Computed values

Be2SnSiAs4 (I-4)
functional: DFT-r2SCAN
largest eigenvalue of κ_lat (r2SCAN, phonon BTE, T = 300 K): 36.95 W/mK